DFT results

Compound, Symmetry, Method, Largest local moment [μ_B], Saturation magnetization [T], Energy advantage of parallel spin alignment over the best alternative arrangement [meV per magnetic atom]
NaV2Mo2O8(AsO4), "P-1, #2", r2SCAN+rVV10, 1.40, 0.00, -12